Q: What does r2SCAN+SOC give for Na2TiCrSe4 (space group P2/m)?
A: The max. atomic spin moment m_s is 3.313 μB and the maximum absolute m_orb over all atomic sites is 0.022 μB.

Task: estimate the hybrid DFT (HSE06) result for InGa3P3Sb (space group P3m1).
Answer: cell volume per atom 24 Å^3/atom

Q: What does DFT (PBEsol) give for Y2VAsO8 (space group No. 119)?
A: The incompressibility is 137 GPa.

Q: What does TM give for Ta2NbAsB2 (space group No. 38)?
A: The heat of formation is -0.1 eV per atom.

Task: estimate the DFT (LDA) result for ScPb (space group No. 63).
Answer: min. optical phonon freq. at Γ (imag. as negative) 42.99 cm^-1

Task: estimate the PET-OMat-S (machine-learned potential) result for V6GeAs (space group No. 200).
Answer: longitudinal sound speed in the polycrystalline material 6.061 km s⁻¹, speed of sound (shear waves, polycrystal) 3.183 km s⁻¹ and elastic-constant Debye temperature T_D 446.3 K

Task: estimate the DFT (PBEsol) result for perovskite LiNiH3.
Answer: DOS within ~0.2 eV of E_F 0.139 states/eV per atom, modulus of rigidity (Hill average) 61.12 GPa, Young's modulus E in the Hill approximation 152.1 GPa, elastic modulus C11 215.3 GPa, elastic modulus C12 41.10 GPa and elastic modulus C44 48.06 GPa

Q: What does r2SCAN+D3(BJ)-ATM give for AgGaSe2O8 (space group C2/m) (-2% biaxial strain in the (001) plane)?
A: The calculated smallest valence-to-conduction band gap at the same k-point is 2.099 eV.

Task: estimate the DFT (PBEsol) result for YScZnAg (space group No. 216).
Answer: min. optical phonon freq. at Γ (imag. as negative) 80.84 cm^-1

Q: What does hybrid DFT (HSE06) give for Cu2TlAlSeS3 (space group No. 1)?
A: The cell volume per atom is 21 Å^3/atom.

Q: What does vdW-DF3-opt1 give for InGaSeTe (space group No. 156) ((0001)-plane biaxial strain: -1.5%)?
A: The cell volume per atom is 29 Å^3/atom.

Q: What does PBE0-1/3 give for CsRb3K2Tl2Te4 (space group No. 6)?
A: The calculated band gap is 3.0 eV.

Q: What does hybrid DFT (HSE06) give for Zr4Ag3In (space group No. 123) (remark: without LO-TO splitting)?
A: The top zone-centre optical mode is 209 cm^-1.

Q: What does TM give for Zn2BiSbO6 (space group R-3)?
A: The calculated band gap is 2.3 eV.

Task: estimate the DFT (r2SCAN) result for RbScGeCl6 (space group No. 149) ((10-10)-plane biaxial strain: -2.25%).
Answer: strain energy per atom 1.569 meV per atom and mean in-plane stress (negative in compression) -0.358 GPa

Task: estimate the AFQMC result for Li3HF2 (space group No. 164).
Answer: cohesive energy (E_coh) 3.787 eV per atom

Q: What does hybrid DFT (HSE06) give for Ta2O5 (space group C2/m) (-1% biaxial strain in the (100) plane)?
A: The calculated band gap is 4.2 eV.
In the lab, unstrained Ta2O5 (phase not stated) shows a band gap of 4.0 eV (approximate).

Task: estimate the DFT (PBEsol) result for SrCaSi (space group No. 131) (remark: without LO-TO splitting).
Answer: top zone-centre optical mode 226 cm^-1

Task: estimate the DFT (r2SCAN) result for Ti3TaNb2Mn3Ru3 (space group No. 35).
Answer: heat of formation -0.4 eV per atom

Q: What does DFT (r2SCAN) give for ZnO (zinc oxide) (space group No. 176)?
A: The calculated smallest valence-to-conduction band gap at the same k-point is 1.396 eV.
In experiments on ZnO (P63mc), the band gap is 3.44 eV (0 K, direct).

Task: estimate the r2SCAN+D3(BJ)-ATM result for Fr2AgGaF6 (space group No. 225) ((111)-plane biaxial strain: -1.5%).
Answer: cell volume per atom 17 Å^3/atom

Q: What does hybrid DFT (HSE06) give for Cd2Zn2Se3Te (space group No. 6) ([001], [010] shear strain component = +2.25%)?
A: The average nearest-neighbour interatomic distance is 2.538 Å, the shortest Zn nearest-neighbour distance is 2.466 Å and the longest Zn–neighbour distance in the first coordination sphere is 2.688 Å.

Task: estimate the hybrid DFT (HSE06) result for Au2Cu2TiS4 (space group No. 121) (with the lattice vectors of Ag2Cu2TiS4).
Answer: calculated band gap 1.8 eV

Task: estimate the HISS result for hexagonal lanthanum oxide (space group No. 164).
Answer: calculated smallest valence-to-conduction band gap at the same k-point 6.060 eV
Measurements on La2O3 (C-form, Ia-3) find an optical gap of 5.6 eV (film, onset of strong absorption, UV absorption edge).

Task: estimate the r2SCAN+SOC result for NiAl4 (space group R-3m).
Answer: cell volume per atom 14 Å^3/atom

Task: estimate the rVV10 result for Pt3GeSe4Te4 (space group Cm).
Answer: incompressibility 50 GPa

Task: estimate the DFT (r2SCAN) result for InGa2AlSb4 (space group No. 38).
Answer: electron band mass 0.04 m_e

Q: What does hybrid DFT (HSE06) give for WNb (space group P42/mmc)?
A: The cell volume per atom is 17 Å^3/atom.

Q: What does HISS give for Y3GaO (space group No. 221) (remark: without LO-TO splitting)?
A: The top zone-centre optical mode is 437 cm^-1.

Task: estimate the SCAN+rVV10 result for orthorhombic tin monosulfide (space group No. 62) ((001)-plane biaxial strain: -3%).
Answer: calculated smallest valence-to-conduction band gap at the same k-point 1.156 eV
In experiments on unstrained SnS (orthorhombic, Pnma), the smallest direct gap is 1.3 eV.

Q: What does PET-MAD-S 1.6 (machine-learned potential) give for NiAuPb2 (space group No. 164) ((10-10)-plane biaxial strain: -3.6%)?
A: The strain energy per atom is 20.90 meV per atom and the mean in-plane stress (negative in compression) is -4.441 GPa.

Q: What does DFT (LDA) give for In2Al5As4P3 (space group No. 160)?
A: The calculated smallest valence-to-conduction band gap at the same k-point is 1.133 eV.